DFT results

Crystal & Space group & System & Method & Density of states within about 0.4 eV of the Fermi level [states/eV per atom] \\
\hline
TaNb2WC2 & P3m1 & P3m1 order with 40% unlike pairs & GGA-PBE & 0.367 \\